Computed values

* AgAuCu$_{2}$In$_{8}$ intermetallic (#139): mBEEF electronic DOS in a window of about ±0.4 eV centered on the Fermi energy 0.341 states/eV per atom
* Hf$_{2}$Ni$_{2}$Sn intermetallic (#136): HISS electronic DOS in a window of about ±0.4 eV centered on the Fermi energy 0.286 states/eV per atom
* 1T-SiTe2 (P-3m1): r2SCAN+rVV10 electronic DOS in a window of about ±0.4 eV centered on the Fermi energy 0.405 states/eV per atom
* TiWPt$_{2}$Si$_{4}$ (titanium tungsten platinum silicide) (#123), neutral W monovacancy (VW), 32-atom supercell: DFT (PBEsol) electronic DOS in a window of about ±0.4 eV centered on the Fermi energy 0.500 states/eV per atom
* NbAlC (niobium aluminum carbide) (#129): DFT (PBEsol) electronic DOS in a window of about ±0.4 eV centered on the Fermi energy 0.411 states/eV per atom
* Ti$_{3}$IrO (titanium iridium oxide) (#63), substitutional Pb impurity at the Ir site (PbIr), 1 out of 6: HSE06 hybrid DFT electronic DOS in a window of about ±0.4 eV centered on the Fermi energy 0.454 states/eV per atom
* SrCa2YPd (P2/m): r2SCAN meta-GGA electronic DOS in a window of about ±0.4 eV centered on the Fermi energy 0.843 states/eV per atom
* Pt$_{12}$HfIn$_{7}$ intermetallic (#187), closely spaced impurity pair: r2SCAN meta-GGA electronic DOS in a window of about ±0.4 eV centered on the Fermi energy 0.242 states/eV per atom
* MnGa$_{12}$ intermetallic (#204): r2SCAN meta-GGA electronic DOS in a window of about ±0.4 eV centered on the Fermi energy 0.378 states/eV per atom, spin polarisation in the vicinity of the Fermi level -10.54 %, largest single-site spin moment (m$_{max}$) 3.396 μB
* Pd$_{3}$Ni$_{5}$Ge$_{4}$ (palladium nickel germanide) (#6): r2SCAN+SOC electronic DOS in a window of about ±0.4 eV centered on the Fermi energy 0.478 states/eV per atom
* ZrCuGa intermetallic (#187): r2SCAN meta-GGA electronic DOS in a window of about ±0.4 eV centered on the Fermi energy 0.398 states/eV per atom
* SrPd (P21/m): MS0 electronic DOS in a window of about ±0.4 eV centered on the Fermi energy 0.343 states/eV per atom
* Ta$_{4}$FePt intermetallic (#124), neutral Pt-on-Ta antisite defect (PtTa), 24-atom supercell: r2SCAN meta-GGA electronic DOS in a window of about ±0.4 eV centered on the Fermi energy 0.821 states/eV per atom
* Hf3Zr2V3N8 (R3m), C substituting for N (site 3 of 8), 12.5% C: r2SCAN meta-GGA (remark: doubtful: the cell's symmetry or starting geometry may have kept it from a lower structure) electronic DOS in a window of about ±0.4 eV centered on the Fermi energy 0.537 states/eV per atom
* MgMn$_{2}$Rh$_{3}$ intermetallic (#123), substitutional Sn impurity at the Mg site (SnMg), 1 out of 4: DFT (PBEsol) electronic DOS in a window of about ±0.4 eV centered on the Fermi energy 0.715 states/eV per atom, spin polarisation in the vicinity of the Fermi level 69.38 %, total magnetic moment per cell 31.24 μB, largest single-site spin moment (m$_{max}$) 3.342 μB
* Sr$_{4}$Ir$_{3}$PtSi$_{4}$ (strontium iridium platinum silicide) (#121): DFT (PBEsol) electronic DOS in a window of about ±0.4 eV centered on the Fermi energy 0.443 states/eV per atom, excess enthalpy over a mechanical mixture of P4/nmm SrIrSi and P4/nmm SrPtSi -8.584 meV per atom
* 4Ha-tantalum(IV) selenide, substitutional Cl impurity at the Se site (ClSe) (site 1 of 4), 1 out of 24: SG4 electronic DOS in a window of about ±0.4 eV centered on the Fermi energy 0.644 states/eV per atom
* Hf$_{2}$TiTe$_{6}$ (hafnium titanium telluride) (#164), neutral Te monovacancy (VTe) (site 2 of 3), 36-atom supercell: HSE06+D3(BJ) (remark: doubtful: the k-mesh, or the interpolation on it, may be too coarse) electronic DOS in a window of about ±0.4 eV centered on the Fermi energy 0.206 states/eV per atom
* Ru$_{3}$Ir intermetallic (#194): HISS electronic DOS in a window of about ±0.4 eV centered on the Fermi energy 0.610 states/eV per atom
* YSc$_{2}$Pd$_{4}$Zn intermetallic (#166): r2SCAN+rVV10 electronic DOS in a window of about ±0.4 eV centered on the Fermi energy 0.585 states/eV per atom
* Ga$_{3}$Al$_{3}$NAs$_{5}$ (#6): r2SCAN+SOC electronic DOS in a window of about ±0.4 eV centered on the Fermi energy 0.020 states/eV per atom
* In$_{3}$Al$_{2}$N$_{3}$As$_{2}$ (#8), neutral F in an interstitial position (F$_\text{i}$), 30-atom supercell: HSE06 hybrid DFT electronic DOS in a window of about ±0.4 eV centered on the Fermi energy 0.050 states/eV per atom
* Mg$_{2}$TiSn intermetallic (#123), neutral N in an interstitial position (N$_\text{i}$), 32-atom supercell: HSE06 hybrid DFT electronic DOS in a window of about ±0.4 eV centered on the Fermi energy 0.481 states/eV per atom
* Sn$_{5}$Te$_{6}$ (tin telluride) (#12), substitutional Se impurity at the Te site (SeTe) (site 1 of 3), 1 out of 18: HISS electronic DOS in a window of about ±0.4 eV centered on the Fermi energy 0.423 states/eV per atom